Simulation summary

r2SCAN meta-GGA gives the dilute limit of Co doping in rock-salt titanium nitride in No. 225 (remark: it replaces Ti; with a chemical potential of -2.86 eV for the replaced atom) an E_sol relative to the pure solute element of 0.94 eV.

r2SCAN meta-GGA gives a dilute Mn solute in NbAs in I41md (remark: it replaces Nb; with a chemical potential of -1.35 eV for the replaced atom) an E_sol relative to the pure solute element of 0.51 eV.

r2SCAN+rVV10 gives the dilute limit of W doping in alpha-tin monoxide (remark: it replaces Sn; with a chemical potential of 0.0 eV for the replaced atom) an E_sol relative to the pure solute element of 3.03 eV.

r2SCAN meta-GGA gives the dilute limit of Ca doping in Mo3Pd2N (molybdenum palladium nitride) in No. 213 (remark: it replaces Mo; with a chemical potential of -0.08 eV for the replaced atom) an E_sol relative to the pure solute element of 0.64 eV.

r2SCAN meta-GGA gives the dilute limit of Al doping in Y-Mg-Cu compound YMg2Cu9 in No. 194 (remark: it replaces Cu; with a chemical potential of -0.1 eV for the replaced atom) an E_sol relative to the pure solute element of -0.68 eV.

r2SCAN meta-GGA predicts that the dilute limit of Ir doping in Ti4CN3 in No. 221 (remark: it replaces Ti; with a chemical potential of -2.13 eV for the replaced atom) has an E_sol relative to the pure solute element of 3.80 eV.

r2SCAN meta-GGA gives the dilute limit of Si doping in Cr6CN2 in No. 162 (remark: it replaces Cr; with a chemical potential of 0.0 eV for the replaced atom) an E_sol relative to the pure solute element of 1.12 eV.

r2SCAN meta-GGA gives a dilute Mg solute in Ti2AlN in P63/mmc (remark: it replaces Al; with a chemical potential of -0.78 eV for the replaced atom) an E_sol relative to the pure solute element of 0.42 eV.